DFT results

ωB97M-V/SMD//B3LYP-D4 run on aqueous-phase oxidation of SiH3-GeH3 at its Si-Ge bond by a peracetic acid/HF mixture (SiGe cluster model), concerted oxidation pathway, 3 extra explicit waters, 1 mol L⁻¹ pre-associated etchant (remark: this method missed its lab check; ωB97M-V's barriers for Ge and SiGe are far above those from measured etch rates) finished: effective activation Gibbs energy at 25 °C (maximum rise above the lowest preceding minimum, reactants included) = 118.4 kJ/mol, log10 of the per-bond transition state theory rate in s⁻¹ at 25 °C with 1 M preformed etchant complex = -8.0
HSE06 hybrid DFT run on monoclinic HfO2 in #14, In–In complex (In_{Hf}–In_{Hf}), charge -1, spin 1/2, about C1 symmetry, nucleus: Hf with 7 O at 2.04 to 2.22 Å, 2.12 Å from the atom with the most spin (remark: this charge is never the stable one) finished: net unpaired spin inside the atomic Voronoi polyhedron = -0.013 electrons, integrated s spin density inside the atomic PAW sphere = -0.001 electrons, PAW-sphere p spin population of the atom = -0.001 electrons, d-orbital spin population in the atom's PAW sphere = -0.014 electrons
RPBE//rev-vdW-DF2 run on the reaction cyclo[CH(O)CHCHCHCHCH]* → cyclo[CCHCHCH(O)CHCH]* + H* on Ir(100) (remark: not checked against measurements) finished: reaction energy E_rxn, non-interacting separate adsorbates = 0.00 eV
DFT-LDA run on tetragonal (P42/nmc) ZrO2 with V on 3.12% of the cation sites and N on 1.56% of the anion sites, stress-free, one quasi-random Zr31VO63N cell (remark: not checked against measurements) finished: shortest cell edge in the pseudocubic setting = 5.032 angstrom, intermediate-length cell edge in the pseudocubic setting = 5.032 angstrom, largest of the three pseudocubic cell lengths = 5.100 angstrom
r2SCAN meta-GGA run on amorphous Ga-Zn oxide (Ga:Zn = 1:1), O atom (bonded to 2 Ga and 1 Zn; 2.89 Å from the defect) at an O vacancy holding one H (charge -1; as H on metal; the missing O was bonded to 2 Ga and 1 Zn; nearest metals Ga at 1.8 Å, Ga at 1.8 Å, Zn at 2.4 Å, Zn at 3.0 Å and Zn at 3.3 Å) (remark: not checked against measurements; a learned potential made the glass; metals trap two of the electrons; without the cell's charged background, about 0.2 eV higher per unit of positive charge; with the core hole its sign may differ) finished: O 1s BE shift (initial state only) vs. mean O BE of the defect-free film = -0.34 eV, change in the atom's initial-state O 1s binding energy on introducing the defect = 0.11 eV
r2SCAN+rVV10 run on Pd(111) + 1.3 Cl/nm² (adsorbed on the bare surface), reaction Cl(g) → Cl(surface), 0.79 nm² slab cell (remark: this method missed its lab check; its electronic state is in doubt; r2SCAN+rVV10's magnetism here may be an artefact) finished: integral reaction energy at this coverage, averaged from zero coverage = -3.43 eV
HSE06-D3(BJ)//r2SCAN+rVV10 with a ωB97M-V cluster correction run on α-cristobalite SiO2(101) with a single-silanol density of 4.9 nm⁻², reaction O-WCl5* + NH3 → O-WCl4(NH2)* + HCl (co-reactant's ligand exchange; following O-H* + WCl6 → O-WCl5* + HCl; the grafted W is bonded to one O of the surface), A_cell = 1.63 nm² (remark: r2SCAN+rVV10 missed its lab check on barriers) finished: forward barrier, largest rise from a minimum to a saddle point = 1.22 eV, relative energy of the TS (separated reactants = 0) = 0.61 eV, reverse barrier, largest rise from a minimum to a saddle = 1.11 eV
r2SCAN meta-GGA run on Si-for-C substitution in the near-interface region of the Al2O3/4H-SiC(0001) stack, d = 0.5 Å into 4H-SiC at interface 2 (C face (000-1) facing Al2O3), bonds to 1 O + 3 Si (remark: one site in one model; not converged with the cell's size; the same calculation in HSE06 missed its lab check) finished: defect level (+1/0) above E_V of 4H-SiC = 0.31 eV
LAK on r2SCAN geometries run on amorphous In-Ga oxide (In:Ga = 1:1), Ga atom (bonded to 4 O; to 5 O without the defect; 2.37 Å from the defect) at an O vacancy holding two H (charge +2; as one H on metal and a hydroxyl; the missing O was bonded to 3 In and 1 Ga; nearest metals In at 2.0 Å, In at 2.2 Å, Ga at 2.4 Å, In at 2.8 Å and In at 3.8 Å) (remark: such values missed their lab check; a learned potential made the glass) finished: ⁷¹Ga QCC (C_Q) = -31.4 MHz
r2SCAN with HSE06 band edges run on rhombohedral LiNbO3 in #161, F at an interstitial site (remark: a lower state may be missing; the guest may have taken a host atom's site; the carriers may be the host's own; a charge may not be stable; the host's gap is unsure; the carriers probably lie mostly on the host's atoms) finished: (4+/3+) level relative to the valence band maximum = 0.84 eV, (4+/3+) level's depth below the conduction band minimum = 4.19 eV
r2SCAN meta-GGA run on Ge, P–Bi complex (P_{Ge}–Bi_{Ge}), at the measured lattice, charge 0, C3v symmetry, atom: the defect's P, with 3 Ge as neighbours finished: Einstein wavenumber ν̃_E in the stiffest direction with the remaining atoms held fixed = 333 cm^-1, ν̃_E (intermediate-stiffness axis, all other atoms fixed) = 333 cm^-1, ν̃_E (softest axis, all other atoms fixed) = 161 cm^-1
HSE06 hybrid DFT run on O vacancy near the o-HfO2(100)/a-SiO2 interface, 1.8 Å deep on the o-HfO2 side of interface 2, site bound to 3 Hf (remark: one site in one model; shallow levels aren't counted) finished: preferred charge state with E_F at the top of the valence band of orthorhombic HfO2 = 2 e, most stable charge state for E_F at the conduction band minimum of orthorhombic HfO2 = -2 e